DFT results

Tl2WO3(TeO3) (R3m) / r2SCAN meta-GGA / r2SCAN high-frequency relative permittivity: 4.99
(H3O)LiSeO4 (P1) / r2SCAN meta-GGA / static relative permittivity: 6
HoBi (Fm-3m) / GGA-PBEsol / mean linear thermal expansion coefficient at room temperature (full QHA, PBEsol): 11.7 ppm/K / magnitude ratio of negative to positive mode contributions to the CTE at room temperature (PBEsol): 1 % [experiment: linear thermal expansion coefficient 10.5 10⁻⁶/K (300 K)]
CsBiS2 (R-3m) / r2SCAN+rVV10 (remark: without LO-TO splitting) / top zone-centre optical mode: 257 cm-1
Al3Mn2Th (P6/mmm), double counting: fixed, kelvin: 600 / PBEsol+DMFT at 600 K with a fixed double counting, paramagnetic / energy gap from paramagnetic DMFT: 0.0 eV / largest long-lived local moment of the paramagnet along a single axis from dynamical mean-field theory: 2.7 μB / maximum root-mean-square z component of the instantaneous local moment in DMFT: 3.10 μB
Tl3Er (Pm-3m) / GGA-PBEsol / mean linear thermal expansion coefficient at room temperature (full QHA, PBEsol): 24.9 ppm/K / (∂T/∂P)_S at room temperature from PBEsol: 11.3 K/GPa
Zn2Ba3As2O2 (R-3m) / r2SCAN with independent particles and r2SCAN's gap / independent-particle electronic dielectric constant: 8.08 / spread of the absorption onset energy E_onset between polarisations: 0.35 eV
ordered Sn0.5Ge0.5I2 (P2_1) / a calculation of effective masses (r2SCAN on HSE06+D3's structure, without spin-orbit coupling) / energy separation between the VBM and the opposite-spin valence band edge: 0.00 eV
Ti2YO5F (Pmc2_1) / HSE06 hybrid DFT / calculated smallest valence-to-conduction band separation at the same k-point: 4.68 eV
TiSrCl6 (P-1) / r2SCAN+rVV10 / volume per atom: 27 Å3/atom
BaMg2Ga2N4 (P4/m) / r2SCAN meta-GGA / formation enthalpy: -0.8 eV/atom
SnNiS2Br2 (R-3m) / r2SCAN+rVV10 / m*_DOS,e: 1.48 mₑ / electron effective mass in the lightest direction: 0.39 mₑ / m*e along the heaviest axis: 7.49 mₑ / energy separation to the next conduction band at the CBM: 0.74 eV / hole DOS mass: 2.80 mₑ / mh* along the lightest direction: 1.32 mₑ
Sr2GeO4 (P2_1/c) / r2SCAN meta-GGA / volume per atom: 15 Å3/atom
AlCoSm2O6 (P2_1/c) / r2SCAN+U / volume per atom: 10 Å3/atom
AuLi5K4 (I4/mmm), no spin / r2SCAN meta-GGA / formation enthalpy: -0.1 eV/atom
AuKBr3 (C2/m) / r2SCAN+rVV10 / calculated band-gap energy: 0.6 eV